Compound  Space group  Case  Functional  Remark  Result
wurtzite OZn  -  Mg–Si complex (MgZn–SiZn), charge +2, atom: Si with 4 O at 1.66 to 1.67 Å, part of the defect  PBEsol ΔSCF on r2SCAN geometries  such values missed their lab check; the frozen core may make Si's shifts 10 to 20% too large  Si 2p core-level shift with respect to Si_Zn in the +2 charge state 0.03 eV
clean (111) facet of Cu2O  -  ordered monolayer of the thiol C7H8S (R-SH → RS* + H*, R = benzyl, H* on a surface anion), grafting density 3.23 molecules/nm², 1 per simulation cell  rev-vdW-DF2  this kind of calculation missed its lab check; such changes were mostly too negative; a non-stoichiometric surface may be more stable; includes a rearrangement of the surface  coating-induced vacuum level shift without band bending -1.24 eV
attack of F⁻(aq) that cleaves the Sn–O linkage in Sn(OH)3–OSi(OH)3 (a molecular model of tin silicate)  -  extra explicit waters: 3, etchant: 1 M, path: new group binds to the metal first  ωB97M-V/SMD//B3LYP-D4  this method missed its lab check; includes the metal's uptake of water; the metal may hold too few waters; forms with a further bridge, which can be much lower, were left out  G_rel of the product complex (25 °C, reference: infinitely separated reactants) -46.6 kJ/mol
reaction Ir(CO)* → Ir* + CO* on Ir(111) precovered with 5.8 CO per nm²  -  supercell area of 1.03 nm²  harmonic transition-state theory on rev-vdW-DF2  this method missed its lab check on clean surfaces' barriers; may be too fast, as any rise to the separated fragments isn't counted  log10 kf(200 °C) in s⁻¹ 3.5; log10 kf(300 °C) in s⁻¹ 5.0; log10 kf(400 °C) in s⁻¹ 6.1
an extra Mo atom in hydrogenated amorphous carbon (a-C:H) with 36% H  -  charge 0, mean over cells' lowest sites  DD-PBE0 on r2SCAN geometries  not checked against measurements; the glass is a bond-switching model; an electronic state is unsure  formation energy with μ_Mo set to the energy of an isolated Mo atom -2.84 eV
cubic InP  F-43m  [100] compression with full transverse and shear relaxation  DFT-r2SCAN  -  strain energy at 24% compressive strain 199.7 meV atom⁻¹; strain energy at 26% compressive strain 227.6 meV atom⁻¹; strain energy at 28% compressive strain 256.1 meV atom⁻¹; strain energy at 30% compressive strain 285.4 meV atom⁻¹
hexagonal NiPY  P63/mmc  r2SCAN-optimized geometry  r2SCAN + spin-orbit coupling  -  ρλ along the a axis at constant λ 14.8 ×10⁻¹⁶ Ω m²; ρλ along the c axis at constant λ 20.6 ×10⁻¹⁶ Ω m²; constant-mean-free-path ρλ (harmonic mean over the three principal axes) 16.3 ×10⁻¹⁶ Ω m²
O/Nb(110)  -  1.6 O/nm², most stable site  rev-vdW-DF2  -  Δz of O from the topmost clean-surface atoms (positive outward) 1.16 Å; distance from the oxygen atom to its nearest niobium neighbor 2.03 Å; Bader effective charge of O -1.18 e